With DFT-r2SCAN, we obtain for HfAl₂SrO₆ (No. 155) an atomic volume of 10.2 Å^3/atom.

Calculations on WTaSiN (Pmm2) with DFT-PBE yield an atomic volume of 13.4 Å^3/atom.

With CHGNet 0.3.0 (machine-learned potential), we obtain for NbBiPb₂O₆ (No. 38) (+1% uniaxial deformation along [001]) an atomic volume of 18.6 Å^3/atom.

With DFT-r2SCAN, we obtain for GaB₄N₅ (No. 160) ((101̄0) in-plane biaxial strain of -1%) an atomic volume of 6.8 Å^3/atom.

Calculations on Ga₆As₅Sb (No. 8) with DFT-PBEsol yield an atomic volume of 23.6 Å^3/atom.

With DFT-r2SCAN, we obtain for Sn₂SrCaSe₆ (No. 44) an atomic volume of 28.0 Å^3/atom.

With PET-OMAD-S (machine-learned potential), we obtain for MoW₃O₁₂ (No. 75) ((001) in-plane biaxial strain of -0.5%) an atomic volume of 13.5 Å^3/atom.

With DFT-PBEsol, we obtain for ZnMgGe₂O₆ (No. 8) an atomic volume of 11.0 Å^3/atom.

With PET-OMat-S (machine-learned potential), we obtain for AlIn₆P₃Sb₄ (No. 160) an atomic volume of 31.2 Å^3/atom.

With DFT-PBE, we obtain for In₂GeSiO₇ (No. 8) an atomic volume of 12.9 Å^3/atom.

Calculations on MoWNb₂Se₈ (No. 44) ((010) in-plane biaxial strain of +2%) with PBE+D3(BJ) yield an atomic volume of 21.1 Å^3/atom.

With DFT-r2SCAN, we obtain for Ga₂AlInO₆ (No. 8) an atomic volume of 11.2 Å^3/atom.

With DFT-PBEsol, we obtain for Pb2GeS3 (P-3m1) (+2.4% biaxial strain in the (0001) plane) an atomic volume of 23.9 Å^3/atom.

Calculations on InSc₂P₃ (No. 187) with DFT-PBEsol yield an atomic volume of 19.3 Å^3/atom.

Calculations on VTiNb₂O₈ (No. 8) (+0.75% uniaxial deformation along [001]) with CHGNet 0.3.0 (machine-learned potential) yield an atomic volume of 13.5 Å^3/atom.

Calculations on NbTa₃C₄ (No. 65) (-1.5% uniaxial deformation along [001]) with PET-OMat-S (machine-learned potential) yield an atomic volume of 11.2 Å^3/atom.